{"formula": "InGaZnO4", "sg": "P2/m", "case": "Li on Zn's site next to a vacancy of O, with its cations ordered, on the O site with 3 In + 1 Zn neighbours at a mean 2.12 Å, net spin 1 μB at charge 0 and 0 μB at charge -1", "xc": "DFT-HSE06", "remark": "one charge is never the lowest (negative U); such energies were too low in their lab check", "vertical absorption energy for exciting an electron from the defect at charge -1 to the conduction band [eV]": 1.14, "vertical emission energy for radiative hole capture at charge state -1 [eV]": 1.88}
{"formula": "tungstenite (WS2)", "sg": "#194", "case": "substitutional Ru on the W site", "xc": "DFT-HSE06", "remark": "less sure for a partly filled d or f shell; a lower state may be missing", "(-/0) thermodynamic transition level above the valence band edge [eV]": 1.31, "(-/0) thermodynamic transition level below the conduction band edge [eV]": 0.28}
{"formula": "the reaction AlHI* → AlI* + H* on Al-terminated γ-TiAl(110)", "xc": "harmonic transition-state theory on RPBE//rev-vdW-DF2", "remark": "no saddle, as the path falls straight to the products", "log10(k1/s⁻¹), forward step, T = 200 °C": 11.1, "log10(k1/s⁻¹), forward step, T = 300 °C": 11.4, "log10(k1/s⁻¹), forward step, T = 400 °C": 11.6, "log10 of the reverse rate constant in s⁻¹ at 300 °C, per site at unit coverages": 7.4}
{"formula": "beta-Si3N4", "case": "substitutional B on the Si site next to substitutional P on the Si site, charge -1, spin 1/2, about C1 symmetry, nucleus: P with 4 N at 1.67 to 1.79 Å, part of the defect and with the most spin", "xc": "DD-PBE0 on HSE06 geometries", "remark": "this charge is never the stable one", "local spin population from Voronoi analysis [electrons]": 0.360}
{"formula": "monoclinic ScAl7N8", "sg": "#8", "case": "substitutional W on the Al site, alloy with ordered site occupancy, 2a crystallographic site with 4 adjacent nitrogen atoms, 1.91 Å away on average", "xc": "DD-RSH-CAM", "highest stable defect charge state [e]": 3, "minimum stable charge q_min [e]": -2}
{"formula": "the gas-phase reaction CH3CH2SH + SiH(OSiH3)3 → H2 + Si(OSiH3)3(SCH2CH3)", "case": "second reactant: a molecular model of a hydride; surface modeled: silica", "xc": "ωB97M-V//ωB97X-D3(BJ)", "remark": "not checked against measurements", "reaction enthalpy ΔHr (298 K) [kJ/mol]": -53.6, "ΔG_rxn (100 °C, 1 bar) [kJ/mol]": -30.4, "ΔG_rxn (200 °C, 1 bar) [kJ/mol]": -23.7, "ΔG_rxn (300 °C, 1 bar) [kJ/mol]": -17.2, "ΔG_rxn (400 °C, 1 bar) [kJ/mol]": -10.8}
{"formula": "a-Ta2O5 (4.7 OH/nm²)", "case": "inhibitor layer of trimethoxy(propyl)silane (bound by Si(nPr)(OMe)3 + H* → SiC5H13O2* + CH4O), supercell area of 1.27 nm²", "xc": "HSE06-D3(BJ)//r2SCAN+rVV10", "remark": "r2SCAN+rVV10 missed its lab check on layers' densities and losses; one patch of a glass that a learned potential made; the slab has a lower form", "θ_sat, until sites run out or further molecules gain over 0.5 eV less than the first [molecules per nm²]": 1.6}
{"formula": "isolated Al atom adsorbed at the B-type ledge of Cu(111) (triangular microfacet geometry)", "xc": "r2SCAN+rVV10", "remark": "this method missed its lab check on barriers; the adatom is metastable, as it's lower once it enters or rearranges the surface", "upper-terrace diffusion barrier (hopping) [eV]": 0.042, "diffusion barrier for hopping along the lower step edge [eV]": 0.305, "barrier for adatom descent by rolling over the step edge, from the upper-edge site [eV]": 0.515, "additional step-edge barrier for hopping down, taken as descent saddle energy minus terrace saddle energy [eV]": 0.452, "descent saddle-point energy for the exchange mechanism, relative to the upper-edge adsorption site [eV]": 0.064, "Ehrlich–Schwoebel barrier for exchange (step-descent saddle energy minus terrace saddle energy) [eV]": 0.000}
{"formula": "Si (Fd-3m) doped with 1.56 at.% substitutional Ga (7.7×10²⁰ cm⁻³)", "case": "periodic dopants in the neutral charge state, lattice vectors of the r2SCAN-relaxed undoped host, spin-orbit effects omitted", "xc": "DFT-r2SCAN", "remark": "not checked against measurements", "change in VBM energy due to doping, with the host atom cores as reference [eV]": 0.130, "spectral weight retained by the valence band edge [%]": 94, "Ga character at the top of the valence band [%]": 5.5, "dopant-induced CB edge shift (host-core reference) [eV]": 0.060, "band-unfolding weight of the CBM state [%]": 99, "Ga contribution to the conduction band minimum [%]": 1.3}
{"formula": "second transition state in the aqueous cleavage of the Ge-O bond of GeH(GeH3)2-OH (a cluster model of germanium) by H2O2 (keeping its O-O bond)", "case": "3 further explicit waters, etchant at 1 mol/L, associative path; at this point: Ge-O breaks and 2 H transfers", "xc": "B3LYP-D4/C-PCM", "distance between the central Ge and the leaving O [angstrom]": 2.019, "modulus of the imaginary frequency ωi [cm⁻¹]": 139}
{"formula": "gas-phase reaction Si(OCH3)3(CH2CH2CH3) + Si(OH)(CH3)(OSiH3)2 → Si(CH3)(OSiH3)2(OSi(OCH3)2(CH2CH2CH3)) + CH3OH", "case": "second reactant: a molecular model of a silanol beside a methyl; surface modeled: a low-k organosilicate", "xc": "PW6B95-D3(BJ)//ωB97X-D3(BJ)", "remark": "not checked against measurements", "Δ‡H at 298 K (singlet PES, referenced to separated reactants) [kJ/mol]": 45.2}
{"formula": "cubic Al", "sg": "#225", "case": "Cu on one Al site paired with F displaced from the center of a second, vacant Al site, supercell with 108 lattice sites", "xc": "PBEsol on rescaled r2SCAN geometries", "remark": "not checked against measurements; takes r2SCAN's k-mesh correction, which is too large for this functional; may include binding to the vacancy beside F; may not be converged with the k-mesh; only an order of magnitude, with no vibrational entropy", "log₁₀ Keq for the pairing reaction X + Y ⇌ XY at 100 °C (dilute limit, concentrations normalized per host atom)": 2.3, "log₁₀ Keq for the pairing reaction X + Y ⇌ XY at 400 °C (dilute limit, concentrations normalized per host atom)": 1.9}
{"formula": "a-InGaZnO (In:Ga:Zn = 1:1:4)", "case": "O atom (bonded to 1 In and 3 Zn; 2.58 Å from the defect) at an O vacancy holding one H (charge +1; as H on metal; the missing O was bonded to 1 In and 3 Zn; nearest metals Zn at 1.9 Å, Zn at 1.9 Å, Zn at 1.9 Å, In at 2.4 Å and Zn at 3.4 Å)", "xc": "DFT-r2SCAN", "remark": "not checked against measurements; a learned potential made the glass; without the cell's charged background, about 0.2 eV higher per unit of positive charge; with the core hole its sign may differ", "initial-state O 1s binding energy relative to the average for oxygen in the defect-free film [eV]": 0.37, "ΔEB(O 1s, initial state) with respect to the same site in the defect-free cell [eV]": 0.42}
{"formula": "orthorhombic LuIrGe", "sg": "#62", "case": "relaxed using the r2SCAN functional, b the shortest axis and c the longest", "xc": "PBEsol + Boltzmann transport with a constant relaxation time", "remark": "the same calculation in r2SCAN missed its lab check on Hall coefficients for a constant mean free path; the mean Hall coefficient's sign depends on the scattering that is assumed", "ordinary low-field Hall coefficient RH for B ∥ a at 295 K (negative for electrons) [×10⁻¹⁰ m³/C]": 7.66, "ordinary RH at 295 K (H ∥ b, low-field limit, negative if electron-like) [×10⁻¹⁰ m³/C]": 3.31, "normal Hall coefficient at 295 K in a weak magnetic field parallel to c (negative for n-type conduction) [×10⁻¹⁰ m³/C]": -4.03, "low-field ordinary Hall constant at 295 K, averaged over field directions (positive if hole-like) [×10⁻¹⁰ m³/C]": 2.31}
{"formula": "V_O with added N near the a-SiO2/a-InGaZnO4 interface", "case": "z = 3.3 Å into amorphous InGaZnO4, with z = 0 at interface 1", "xc": "DFT-HSE06", "remark": "one site in one model; a metastable level; the glass itself may hold the carrier; includes a wider rearrangement of the stack; its depth differs with its charge; this method missed its lab check", "(+1/0) charge transition level above the a-InGaZnO4 VBM [eV]": 2.53}
{"formula": "tetragonal CuAl2", "sg": "#140", "case": "substitutional Pd on the Al site, element-rich limits at μi = μi(pure element) or where a vacancy formation energy reaches zero, other compounds neglected", "xc": "optB86b-vdW on r2SCAN geometries", "remark": "not checked against measurements", "heat of solution of bulk palladium at the Cu-rich limit [eV]": -0.74, "heat of solution of bulk palladium at the Al-rich limit [eV]": -0.50}
{"formula": "an isolated pair of neutral F and Cu atoms", "case": "lowest electronic state found, positive if the Cu end is positive", "xc": "scalar-relativistic r2SCAN", "μ at 0.15 Å separation [D]": -1.83, "μ at 0.2 Å separation [D]": -1.01, "μ at 0.25 Å separation [D]": -0.23, "μ at 0.3 Å separation [D]": 0.92, "μ at 0.35 Å separation [D]": 0.44, "μ at 0.4 Å separation [D]": -0.24}
{"formula": "Mo(110) with 3.6 F per nm² on its terrace", "case": "etch step *MoO2F + *F → MoO2F2(g) (the Mo is an adatom, and takes F from the terrace), 1.12 nm² cell", "xc": "r2SCAN+rVV10", "Bader charge on the reacting F atom in the transition state [e]": -0.72}
{"formula": "Ru(0001) (clean surface)", "case": "reaction SiMe2Cl2 → C2H5Cl2Si* + H* (by C-H scission; SiMe2Cl2 = dichlorodimethylsilane), supercell area of 1.01 nm²", "xc": "RPBE//r2SCAN+rVV10", "remark": "r2SCAN+rVV10 missed its lab check on barriers", "ΔE‡ (from the adsorbed state) [eV]": 0.85, "ΔETS (vs. separated reactants) [eV]": 1.38}
{"formula": "an isolated pair of neutral Al and Sn atoms", "case": "lowest electronic state found, relative to the separate atoms", "xc": "scalar-relativistic LDA", "remark": "not checked against measurements; the basis may hold a barely bound electron too tightly", "two-body interaction energy at 0.4 Å separation [eV]": 2304.0}
{"formula": "a-InGaZnO (In:Ga:Zn = 1:3:2)", "case": "O atom (neighbours Ga at 1.82 Å (which has 4 O), Zn at 1.89 Å (4 O), Zn at 1.90 Å (4 O); 2.8 Å from the defect) at an O vacancy (charge +1; the missing O was bonded to 2 Ga and 2 Zn; nearest metals Zn at 1.6 Å, Ga at 1.8 Å, Ga at 2.3 Å, Zn at 2.4 Å and Ga at 3.4 Å)", "xc": "HSE06 on r2SCAN geometries", "remark": "not checked against measurements; a learned potential made the glass; this form is never the stable one in HSE06", "isotropic ¹⁷O hyperfine constant a_iso [MHz]": -39.2, "smallest-magnitude ¹⁷O A-tensor principal component [MHz]": -28.1, "¹⁷O hyperfine tensor eigenvalue of second-largest magnitude [MHz]": -28.3, "principal value of A(¹⁷O) with the largest magnitude [MHz]": -61.4}
{"formula": "monoclinic HfO2", "sg": "#14", "case": "substitutional In on the Hf site next to an O vacancy defect, charge 0, spin 1/2, on the O site with 3 Hf at a mean 2.08 Å, about C1 symmetry, nucleus: Hf with 6 O at 1.99 to 2.22 Å, 3.26 Å from the atom with the most spin", "xc": "DD-PBE0 on HSE06 geometries", "remark": "this charge is never the stable one", "local spin population from Voronoi analysis [electrons]": 0.104}
{"formula": "free-standing monolayer 2H-MoSe2", "xc": "dielectric-dependent range-separated hybrid r2SCAN", "remark": "such values missed their lab check", "valence band edge position relative to vacuum [eV]": -5.99}
{"formula": "entrance-channel complex of the gas-phase Nb(CH3)3Cl2 + AlCl3 → Nb(CH3)2Cl3 + Al(CH3)Cl2 exchange reaction", "case": "S = 0", "xc": "PBE0-D3(BJ)//ωB97X-D3(BJ)", "remark": "not checked against measurements", "enthalpy at 298 K with respect to the infinitely separated reactants [kJ/mol]": -71.0}